First-principles data

We ran HSEsol on BiMnO3 (bismuth manganite) (C2/c) and found that its m_spin(Mn) is 3.31 μB. As measured, BiMnO3 (monoclinic perovskite, C2) has an ordered moment of 3.2 μB (for Mn, 20 K, neutron powder diffraction).